Simulation summary

amorphous HfO2 with 6.7 OH per nm², reaction O-H* + Hf(OiPr)4 → O-Hf(OiPr)3* + iPrOH (Hf(OiPr)4 = tetraisopropoxohafnium) at a full inhibitor layer of (dimethylamino)trimethylsilane (bound by SiMe3(NMe2) + H* → SiC3H9* + C2H7N; 2.5 per nm²), 1.19 nm² cell, gas at 10 Pa / transition-state theory on ωB97M-V//r2SCAN+rVV10 (remark: not checked against measurements; a surface atom is drawn up, over an unknown barrier; crowded by its periodic images; from a constrained structure, not a true saddle; one patch of a glass that a learned potential made; the top may be a constrained point on the way into the layer; with estimated vibrations) / log10 of the net rate per site in s⁻¹, ignoring competing reactions (150 °C): -6.4 / log10 of the net rate per site in s⁻¹, ignoring competing reactions (250 °C): -6.0 / log10 of the net rate per site in s⁻¹, ignoring competing reactions (350 °C): -5.7
amorphous SiO2 with 4.1×10¹⁴ OH/cm², reaction O-[C3H9Si]* + Y(MeCp)3 → O-Y(MeCp)2* + [C3H9Si]MeCp (Y(MeCp)3 = tris(methylcyclopentadienyl)yttrium) at a full inhibitor layer of (dimethylamino)trimethylsilane (bound by SiMe3(NMe2) + H* → SiC3H9* + C2H7N; 2.8 per nm²), less one molecule per cell,, 1.45 nm² supercell, gas pressure 10 Pa / transition-state theory on HSE06-D3(BJ)//r2SCAN+rVV10 (remark: not checked against measurements; a higher saddle may lie on the way; from a constrained structure, not a true saddle; one patch of a glass that a learned potential made; the slab has a lower form; with estimated vibrations) / log10 of the net rate per site in s⁻¹, ignoring competing reactions (150 °C): -34.7 / log10 of the net rate per site in s⁻¹, ignoring competing reactions (250 °C): -28.7 / log10 of the net rate per site in s⁻¹, ignoring competing reactions (350 °C): -24.6